First-principles data

| crystal | case | theory | remark | result |
|---|---|---|---|---|
| atomic H adsorbed on α-cristobalite SiO2(101) with 2.4 OSiMe3 and 2.4 OH per nm² | 0.61 adsorbates per nm² | rev-vdW-DF2//r2SCAN+rVV10 | not checked against measurements; one of several forms of this termination; at best metastable, as a reacted form is lower in r2SCAN+rVV10 | adsorbate binding energy Eb (more negative = stronger binding) -0.12 eV; adsorption energy referenced to half a gas-phase H2 molecule 2.31 eV |
| SiMe3F adsorbed on bare α-Al2O3(0001) | non-dissociative adsorption, θ = 0.73 nm⁻² | rev-vdW-DF2//r2SCAN+rVV10 | not checked against measurements; at best metastable, as a reacted form is lower in r2SCAN+rVV10 | adsorbate binding energy Eb (more negative = stronger binding) -1.23 eV |
| CH3OH* on Si-terminated CoSi2(111) | - | r2SCAN+rVV10//rev-vdW-DF2 | the same calculation in rev-vdW-DF2 missed its lab check | adsorption energy ΔE_ads (exothermic negative) -0.70 eV; formation energy (gas-phase references: CH4, H2O, H2) 0.58 eV |
| Hf(OEt)4 adsorbed on Ru(0001), with a full layer of H in fcc hollows | non-dissociative adsorption, θ = 0.63 nm⁻² | vdW-DF2 | not checked against measurements; counts from the monomer, though the vapour can be largely dimers; at best metastable, as a reacted form is lower in r2SCAN+rVV10 | adsorbate binding energy Eb (more negative = stronger binding) -0.82 eV |
| CH3NHCHCH2 adsorbate on the Co/Si-terminated CoSi(100) facet | - | optB88-vdW//rev-vdW-DF2 | the same calculation in rev-vdW-DF2 missed its lab check | adsorption energy ΔE_ads (exothermic negative) -1.76 eV; formation energy (gas-phase references: CH4, NH3, H2) 1.81 eV |
| CO2(ads) on the mixed Sc–Si termination of ScSi(010) (unit cell edges c < a < b) | - | optB88-vdW//rev-vdW-DF2 | the same calculation in rev-vdW-DF2 missed its lab check; the program warned about an electronic state | adsorption energy ΔE_ads (exothermic negative) -2.41 eV; formation energy (gas-phase references: H2O, CH4, H2) -0.54 eV |
| InCl3 adsorbate on a clean NiAl(110) substrate | non-dissociative adsorption, θ = 1.08 nm⁻² | r2SCAN+rVV10 | this method missed its lab check; counts from the monomer, though the vapour can be largely dimers | adsorbate binding energy Eb (more negative = stronger binding) -2.58 eV |
| HCOOH adsorbed on the Mo(110) surface precovered with 7.1 × 10^14 F atoms/cm² | slab area 1.12 × 10⁻¹⁴ cm² per cell | RPBE//rev-vdW-DF2 | the same calculation in rev-vdW-DF2 missed its lab check on clean surfaces; the layer rearranges into a higher form than its reference, and a lower one may exist | adsorption energy ΔE_ads (exothermic negative) 0.00 eV; coverage-induced change in adsorption energy from the clean surface (positive if weaker) 0.67 eV |
| CH3I on the Ru/Si-terminated CsCl-type RuSi(110) surface | - | rev-vdW-DF2 | this method missed its lab check | adsorption energy ΔE_ads (exothermic negative) -0.84 eV; formation energy (gas-phase references: CH4, HI, H2) -0.18 eV |
| BH2F on the (211) surface of rhodium | - | rev-vdW-DF2 | this method missed its lab check; some starts fell apart, so it may be short-lived | adsorption energy ΔE_ads (exothermic negative) -2.07 eV; formation energy (gas-phase references: BH3, HF, H2) -3.50 eV |
| TaF5 adsorbed on bare anatase TiO2(101) | coverage 0.86 per nm², intact | HSE06-D3//r2SCAN+rVV10 | not checked against measurements; counts from the monomer, though the vapour can be largely dimers | adsorbate binding energy Eb (more negative = stronger binding) -2.21 eV |
| AlCl adsorbed on Co(0001) | - | optB88-vdW//rev-vdW-DF2 | the same calculation in rev-vdW-DF2 missed its lab check | adsorption energy ΔE_ads (exothermic negative) -2.61 eV; E_form (ref. Al(s), HCl(g), H2(g)) -2.41 eV |
| SiCl2 adsorbed on tetragonal MoSi2(110) with mixed Mo/Si termination | - | optB88-vdW//rev-vdW-DF2 | the same calculation in rev-vdW-DF2 missed its lab check | adsorption energy ΔE_ads (exothermic negative) -2.34 eV; formation energy (gas-phase references: HCl, SiH4, H2) -2.59 eV |
| AlMe2(OiPr) adsorbed on amorphous InGaZnO4 with 6.9 OH per nm² | coverage 0.86 per nm², intact | ωB97M-V//r2SCAN+rVV10 | not checked against measurements; one small patch, and a learned potential made the glass; counts from the monomer, though the vapour can be largely dimers; the surface is metastable, as it has a lower form; a bond of the surface opens | adsorbate binding energy Eb (more negative = stronger binding) -3.01 eV |
| Si3H8 adsorbed on bare Cu(111) | coverage 1.14 per nm², intact | rev-vdW-DF2 | the same calculation in r2SCAN+rVV10 missed its lab check; partly dissociated, with a bond stretched by over 18% | adsorbate binding energy Eb (more negative = stronger binding) -1.36 eV |
| HfI4 adsorbed on bare W(110) | coverage 0.88 per nm², intact | r2SCAN+rVV10 | this method missed its lab check; partly dissociated, with a bond stretched by over 18% | adsorbate binding energy Eb (more negative = stronger binding) -5.54 eV |
| SiH2(NEt2)2 adsorbed on bare NiSi(010), in the setting Pnma, whose b is the shortest axis | non-dissociative adsorption, θ = 0.44 nm⁻² | vdW-DF2 | not checked against measurements; the thin slab distorts; the surface is metastable, as it has a lower form | adsorbate binding energy Eb (more negative = stronger binding) -0.59 eV |
| Si2Cl6 adsorbed on TiN(111), with a full layer of NH in the places of the next N | coverage 1.08 per nm², intact | rev-vdW-DF2 | not checked against measurements; an idealized termination | adsorbate binding energy Eb (more negative = stronger binding) -0.46 eV |
| SiHMe3 adsorbed on bare Ir(111) | non-dissociative adsorption, θ = 0.98 nm⁻² | vdW-DF2 | the same calculation in r2SCAN+rVV10 missed its lab check; at best metastable, as a reacted form is lower in r2SCAN+rVV10 | adsorbate binding energy Eb (more negative = stronger binding) -0.39 eV |
| TaCl5 adsorbed on bare RuAl(110) | coverage 1.00 per nm², intact | rev-vdW-DF2 | the same calculation in r2SCAN+rVV10 missed its lab check; at best metastable, as a reacted form is lower in r2SCAN+rVV10 | adsorbate binding energy Eb (more negative = stronger binding) -3.14 eV |
| MeCHO adsorbed on hydroxylated monoclinic HfO2(-111), with 2.3 terminal OH and 2.3 bridging OH per nm² | coverage 0.76 per nm², intact | rev-vdW-DF2//r2SCAN+rVV10 | not checked against measurements; a bond of the surface opens | adsorbate binding energy Eb (more negative = stronger binding) -1.18 eV |
| atomic Cl adsorbed on GaN(0001), with OH on three in four of the top Ga atoms and H2O on the rest | 0.95 adsorbates per nm² | HSE06-D3//r2SCAN+rVV10 | not checked against measurements; the slab has an unscreened polarization field; the surface is metastable, as it has a lower form | adsorbate binding energy Eb (more negative = stronger binding) -0.76 eV; adsorption energy referenced to half a gas-phase Cl2 molecule 0.56 eV |
| BCl3 on 4H-polytype SiC(0001) whose top Si atoms each carry one OH | non-dissociative adsorption, θ = 1.02 nm⁻² | HSE06-D3//r2SCAN+rVV10 | not checked against measurements; an idealized termination | adsorbate binding energy Eb (more negative = stronger binding) -0.39 eV |
| HCl adsorbed on Al-terminated θ-CuAl2(001) precovered with 5.5 Cl per nm² | 1.46 nm² cell | optB88-vdW//rev-vdW-DF2 | the same calculation in rev-vdW-DF2 missed its lab check on clean surfaces; an adsorbed state may be short-lived | adsorption energy ΔE_ads (exothermic negative) -0.40 eV |